PBE+D3(BJ) predicts that ordered In0.25Ga0.75Se0.5S0.5 [P3m1] (uniaxial ε_[1-100] = +3%, ε⊥ = 0) (remark: without LO-TO splitting) has a highest phonon wavenumber at q = 0 (without LO–TO splitting) of 310 cm⁻¹.

MACE-MPA-0 (machine-learned potential) gives CuPt-ordered GaP0.5As0.5 ((0001) biaxial strain, ε = -1%) (remark: without LO-TO splitting) a highest phonon wavenumber at q = 0 (without LO–TO splitting) of 338 cm⁻¹.

DFT-r2SCAN gives Cd5BeS3Se3 [P3m1] (remark: without LO-TO splitting) a highest phonon wavenumber at q = 0 (without LO–TO splitting) of 595 cm⁻¹.

PET-OMat-S+D3(BJ) (machine-learned potential) predicts that ordered MgTe0.75S0.25 [Cm] (remark: without LO-TO splitting) has a highest phonon wavenumber at q = 0 (without LO–TO splitting) of 316 cm⁻¹.

DFT-PBE gives CdSnS2 [R-3m] (remark: without LO-TO splitting) a highest phonon wavenumber at q = 0 (without LO–TO splitting) of 235 cm⁻¹.

DFT-PBEsol gives ordered Ba0.5Sr0.5TiO3 [P4mm] ((001) biaxial strain, ε = -1.5%) (remark: without LO-TO splitting) a highest phonon wavenumber at q = 0 (without LO–TO splitting) of 760 cm⁻¹.

revPBE predicts that zinc-blende aluminum phosphide (remark: without LO-TO splitting) has a highest phonon wavenumber at q = 0 (without LO–TO splitting) of 432 cm⁻¹. As measured, it has a zone-centre TO phonon of 54.6 meV, or 440 cm⁻¹ (300 K).

PET-OMat-S (machine-learned potential) gives TiMoCoAl [Pmmm] ((010) biaxial strain, ε = +3%) (remark: without LO-TO splitting) a highest phonon wavenumber at q = 0 (without LO–TO splitting) of 336 cm⁻¹.